| Compound | System | Functional | Remark | Harmonic wavenumber [cm-1] |
|---|---|---|---|---|
| α-cristobalite SiO2(101) with 4.9 single silanols per nm² | band of the C-H stretch of CH2 bonded to C and N (mixed with the antisymmetric C-H stretch of CH2 bonded to two C; the highest in wavenumber of 3 such; one mode per cell) at the reacting site after the step O-H* + SiMe3(NC4H8) → O-SiMe2(NC4H8)* + CH4, 1.6 nm² cell | DFT (PBEsol) | such values missed their lab check in r2SCAN+rVV10; the product may have lower forms | 3032 |